formula	symmetry	theory	degree of spin polarisation of a current flowing in the best direction [%]	maximum altermagnetic spin splitting [eV]	average altermagnetic spin splitting [eV]	altermagnetic (AM) stabilisation energy ΔE = min(E_non-AM) − min(E_AM) [meV per magnetic atom]
wurtzite MnTe	P6_3mc	r2SCAN+rVV10	0.0	0.00	0.000	-29.8